DFT results

Sc₄RhPdGa₂ (R3̄m); DFT (r2SCAN); absorption of a small sphere in water (400 to 700 nm): 17 μm²/μm³; absorption of a small sphere in water (700 to 1350 nm): 11 μm²/μm³
EuAl3CmO7 (Cmm2), 151Eu Mössbauer spectrum; DFT (r2SCAN); isomer shift against EuF3 (Eu): -13.3 mm/s; quadrupole coupling (Eu): -20.30 mm/s; field gradient Vzz (Eu): -16.2 ×10²¹ V/m²; field gradient's asymmetry (Eu): 0.23